LiPt3Hg2H (No. 123) was studied in DFT (r2SCAN), where its magnetic moment per atom equals 0.0 μ_B/atom. LaPdH3 (No. 221) was studied in DFT (r2SCAN), where its magnetic moment per atom equals 0.0 μ_B/atom. LaCd2SbO6 (R-3) was studied in DFT (r2SCAN), where its mass density equals 6.52 g/cm^3, its energy above the lowest-energy combination of other phases equals 55 meV per atom and its crystal binding energy relative to isolated atoms equals 4.60 eV/atom. Within r2SCAN+rVV10, the (101) surface of KSb (P212121) (against: water) is found to have an ionization energy (IE) calculated with a semilocal XC functional of 2.68 eV and a depth of the conduction band minimum below the vacuum level in semilocal DFT of 1.78 eV. ZrRe2H4 (No. 88) was studied in DFT (r2SCAN), where its heat of formation equals 0.0 eV/atom. Within r2SCAN+rVV10, LuThO3Br (P4/nmm) (remark: without LO-TO splitting) is found to have a highest optical phonon frequency at Γ of 598 cm-1. Ba2Pt2I (No. 194) was studied in r2SCAN+rVV10, where its heat of formation equals -1.2 eV/atom. AcNi2 (No. 227) was studied in DFT (r2SCAN), where its mass density equals 10.71 g/cm^3, its energy above the lowest-energy combination of other phases equals 140 meV per atom, its crystal binding energy relative to isolated atoms equals 4.35 eV/atom and its electronic density of states at the Fermi level N(EF) equals 0.39 per eV per atom.